DFT results

crystal  symmetry  system  functional  remark  result
Rh2BaSi2  P21/c  r2SCAN-optimized geometry with lattice parameters b < c < a  LAK  -  ρ×λ figure of merit (constant mean free path, from the isotropic average of the conductivity tensor) 35.6 ×10⁻¹⁶ Ω m²
the gas-phase ion-pair formation e⁻ + ZrCp(NH2) → ZrCp⁺ + NH2⁻ + e⁻  -  -  CCSD(T)//ωB97X-D3(BJ)  not checked against measurements  thermodynamic energy threshold E_thr at 0 K 9.22 eV
Ge–O bond cleavage in GeCl(OH)2-OGeH3 (a cluster model of GeO2) by HF in aqueous solution  -  associative pathway, 3 additional explicit waters, etchant concentration 1 mol/L  PBE0-D3(BJ)/SMD//B3LYP-D4  this method missed its lab check; the change with temperature is unreliable  log10 of the pseudo-first-order Eyring rate constant per bond in s⁻¹ at 80 °C and 1 mol/L etchant 5.8
Sb-doped layered hexagonal AlN (16.7% of cation sites, layers held flat)  -  zero pressure, one Al40Sb8N48 SQS  PBEsol  not checked against measurements  lattice parameter a 3.434 angstrom; lattice constant c 4.269 angstrom
M-phase (P21/c) HfO2 (111) film with 5 layers of metal ions and vacuum on both sides  -  clean surface  r²SCAN+rVV10  this method missed its lab check  Δd_1,2/d_bulk (cation layers counted from the surface, average of both surfaces) -0.3 %; Δd_2,3/d_bulk (cation layers counted from the surface, average of both surfaces) 0.2 %
the gas-phase ion-pair formation e⁻ + SnCl3(NC4H8) → SnCl2(NC4H8)⁺ + Cl⁻ + e⁻  -  ligand: pyrrolidino  ωB97M-V//ωB97X-D3(BJ)  not checked against measurements  thermodynamic energy threshold E_thr at 0 K 7.58 eV
organosilicate glass (SiCOH) with CH2 as a quarter of its bridges (modelled as Si32C16O48H32)  -  reaction Si-C + NH3 → Si-NH2 + H-C of one molecule with one Si-C bond, at one 1.87 Å bond picked as typical, with the attacked Si bonded to 2 O and 2 C, and the leaving C to 2 H and 2 Si at angles of 109°, 110° and 111° to the bond, in the product  r²SCAN+rVV10  the glass is a bond-switching model  interatomic distance from the attacked Si center to the leaving-group C 4.13 angstrom; d(Si–N) between the attacked atom and the N from the molecule 1.70 angstrom; separation of the migrating hydrogen from the molecule-derived nitrogen 2.79 angstrom; leaving C–transferred H separation 1.09 angstrom
(021) twinning boundary of C54 TiSi2  -  cell axes named in order of increasing length, a, b, c  r2SCAN  -  d_min(Si-Si) 2.33 angstrom; d_min(Si-Ti) 2.42 angstrom; d_min(Ti-Ti) 3.03 angstrom
the aqueous cleavage of the B-N bond of B(NH2)(OH)-NHB(NH2)2 (a cluster model of boron nitride) by acid hydrolysis with H3O⁺  -  3 further explicit waters, etchant at 1 mol/L, associative path  LC-ωPBE-D3(BJ)/SMD//B3LYP-D4  this method missed its lab check  free energy of the pre-reaction complex with respect to the isolated reactants at 25 °C -4.5 kJ/mol; relative Gibbs energy of TS1 (B-O formation, 25 °C, separated reactants taken as zero) 19.6 kJ/mol; ΔG for forming the first intermediate, an adduct, from the separate reactants at 25 °C -0.5 kJ/mol; Gibbs free energy of TS2 (2 H transfers) relative to the separated reactants at 25 °C 0.5 kJ/mol; Gibbs energy ΔG of the 2nd intermediate (addition complex) relative to the infinitely separated reactants at 25 °C -33.1 kJ/mol; ΔG(TS3, 3 H transfers) vs. separated reactants at 25 °C 8.2 kJ/mol
Al in place of Hf paired with a vacancy of O at the 180° domain wall on (110) in polar orthorhombic (Pca21) Hf0.5Zr0.5O2  -  with the tetragonal pattern reversed and the polar layers in register, cations ordered in planes that alternate along c, charge +1, defect at (0, 0, 0) and (0.25, -0.25, 0.25) of the non-polar parent's cell, 3-fold O site, one defect per 74 Å² of wall  r²SCAN+rVV10  -  minimum bond length at Al in the minimum-energy configuration at the domain wall 1.83 angstrom; QTAIM (Bader) net charge of Al at its lowest-energy position at the domain wall 2.59 e; shortest aluminum bond in the energetically preferred domain 1.82 angstrom; QB(Al), lower-energy domain 2.59 e
a-InGaZnO4 (cooling rate 3 K/ps)  -  Ga atom (neighbours O at 1.82, 1.83, 1.84 and 1.86 Å; nearest metal Ga at 3.04 Å; 2.51 Å from the defect) at interstitial H (charge 0; as H on metal; nearest metals Zn at 1.7 Å, In at 2.4 Å, Ga at 2.5 Å, Ga at 2.6 Å and In at 3.0 Å)  HSE06 on r²SCAN geometries  a learned potential made the glass; this form is never the stable one in HSE06  s contribution to the local spin moment in the PAW sphere -0.001 electrons; p-projected spin density integrated over the atomic PAW sphere -0.003 electrons; l = 2 spin population in the atom's PAW augmentation sphere -0.001 electrons
β-gallium(III) oxide  -  Ti-for-Ga substitution next to interstitial O, most stable geometry for each charge state  r2SCAN  not checked against measurements  charge-state -1 relaxation volume, Fermi level pinned to the valence band edge 12.7 Å3; relaxation volume ΔV_rel of the -1 charge state, Fermi energy at the conduction band edge 5.4 Å3; ∂E^f/∂ε_biax, (001) plane, tensile ε > 0, q = -1, EF = VBM -209 meV/%; strain derivative of the defect formation energy under uniaxial tension along [100], charge state -1, Fermi level at the VBM -25 meV/%
N adatom on Cu(110)  -  -  transition-state theory on PBEsol with r²SCAN+rVV10's prefactor  the same calculation in r2SCAN+rVV10 missed its lab check on barriers  site-to-site jump frequency per path along the easiest direction at 25 °C 4.7e+06 s⁻¹; site-to-site jump frequency per path along the easiest direction at 100 °C 8.3e+07 s⁻¹; site-to-site jump frequency per path along the easiest direction at 250 °C 2.2e+09 s⁻¹; site-to-site jump frequency per path along the easiest direction at 400 °C 1.3e+10 s⁻¹
bare (111) surface of Cu2O  -  ordered monolayer of the phosphonic acid C7H9O3P (R-PO(OH)2 → RPO3H* + H*, R = benzyl, H* on a surface anion), molecular coverage 3.23 nm⁻², 1 per periodic cell  rev-vdW-DF2  this kind of calculation missed its lab check; such tilts were far too large; a non-stoichiometric surface may be more stable; includes a rearrangement of the surface  chain tilt angle from the surface normal 26 °
CCN surface species on a NbSi2(10-12) slab with silicon termination  -  -  optB88-vdW//rev-vdW-DF2  the same calculation in rev-vdW-DF2 missed its lab check; the surface itself rearranges  energy of formation from CH4(g), NH3(g) and H2(g) 2.87 eV
interstitial F at the (101)[010] symmetric tilt grain boundary in θ-CuAl2  -  one solute atom per 0.92 nm²  r2SCAN  not checked against measurements; a lower structure of the clean boundary exists  segregation energy at the most stable site, relative to an interstitial site in bulk CuAl2 (negative = favourable) -0.66 eV
diamond-cubic Ge  Fd-3m  Sb on Ge's site, charge +1, no free-carrier scattering, 1e20 defects/cm³  PBEsol (partly with r²SCAN force constants) + T-matrix and Boltzmann transport  the same calculation in r2SCAN missed its lab check on dopants that give free carriers; the host's gap nearly or wholly closes in this functional  lattice thermal conductivity (LTC) at T = 200 K 63.0 W m-1 K-1; lattice thermal conductivity (LTC) at T = 400 K 31.1 W m-1 K-1; lattice thermal conductivity (LTC) at T = 600 K 20.2 W m-1 K-1
gas-phase reaction YH3 → YH2 + H  -  -  PBE0-D3(BJ)  not checked against measurements  BDE_298 284.8 kJ/mol; reaction entropy at 298 K and 1 bar 106 J/(mol K)
beta-silicon nitride  -  Ta in an interstitial position  HSE06  a lower state may be missing; this method missed its lab check  maximum stable charge state 3 e; lower limit of the stable charge states -1 e
gas-phase dissociation ZnMe(NHMe) → Zn(NHMe) + CH3  -  -  ωB97M-V//ωB97X-D3(BJ)  not checked against measurements  dissociation energy at 0 K 3.28 eV
(Ba, Ta) co-doped rutile TiO2 with 1 Ba and 2 Ta on Ti sites in 16 formula units  -  configuration: lowest energy found, geometry: stress-free, space group: P1, axes: ideal rutile with a ≤ b, single domain, 0 K, fixed strain  LDA  the same calculation in r2SCAN+rVV10 missed its lab check; the rutile cell is partly reconstructed; the rutile cell can't hold a distortion that may lower it; the cell is polar, so this may be a frozen ferroelectric's response; undoped rutile TiO2 comes out much too soft  directionally averaged static relative permittivity εr 144; εa(0) 93.4; static permittivity εb 115; static permittivity parallel to the c axis 223
gaseous Ta(NtBu)(NH2)3  -  name: triamido(tert-butylimido)tantalum  ωB97X-D3(BJ)  -  net Hirshfeld charge on the Ta atom 0.71 e; net Hirshfeld charge on the t-butylimido ligand -0.28 e; Hirshfeld fragment charge of each amide (NH2) ligand -0.14 e
alpha-Al2O3  R-3c  interstitial O next to interstitial O, charge +2, spin 1, about C1 symmetry, nucleus: O with 3 Al at 1.86 to 2.16 Å and 1 O at 2.07 Å, with the most spin  r²SCAN on HSE06 geometries  -  oxygen-17 quadrupole coupling constant (QCC) -8.60 MHz; Voronoi atomic spin population ρ 0.591 electrons
wurtzite-type Al0.75Y0.25N(0001) capacitor with N-terminated TaN(111) electrodes at zero bias  -  8-cation-layer film, minority cations ordered in zigzag chains, NaCl-type TaN electrodes strained to the film's lattice, monodomain, sharp interfaces  TASK on r²SCAN+rVV10 geometries  the same calculation in r2SCAN+rVV10 missed its lab check; the electrode is strained by up to 7.8%; an electrode reconstructed; includes any change in the interface's bonding  change in the interfacial barrier EC − EF on ferroelectric switching (P away from minus toward the electrode) -0.39 eV